r2SCAN+rVV10, harmonic run on potassium lanthanum telluride KLaTe₂ (P3̄m1, no. 164), element: K finished: frequency of the lowest optical phonon at the zone's centre by r2SCAN with dispersion forces (negative if imaginary) = 78 cm⁻¹, highest phonon at Γ without the LO shift by r2SCAN = 158 cm⁻¹, lowest phonon among the waves that double the cell (negative if imaginary) by r2SCAN = 25 cm⁻¹, most imaginary phonon (negative, or 0 if there is none) by r2SCAN = 0 cm⁻¹, top of the phonon spectrum by r2SCAN = 167 cm⁻¹, mean phonon frequency by r2SCAN = 94 cm⁻¹